Calculated properties

Ca2RbCl5 (100) surface (Immm), film thickness 4.2 Å
functional: HSE12
EA: 1.54 eV

ordered In0.5Ga0.5Se0.5Te0.5 (P3m1), two-dimensional crystal, 3-layer stack
functional: LDA
remark: doubtful: the smearing may have much effect on the result
EA: 5.53 eV